{"compound": "an O vacancy near the interface of amorphous Al2O3 on bixbyite In2O3(001)", "system": "5.2 Å into the amorphous Al2O3 from interface 1, at a site bonded to 3 Al", "method": "hybrid DFT (HSE06)", "remark": "one site in one model; the defect moves or rebonds away from this site; a nearby site is lower; a lower state of another sort isn't counted; not converged with the cell's size; a lower structure may be missing; this method missed its lab check; includes rebonding", "vertical level above valence band of bixbyite In2O3 (charge +1 to +2) [eV]": 2.03, "mass-weighted displacement ΔQ between charge states +2 and +1 [amu^½ Å]": 17.6}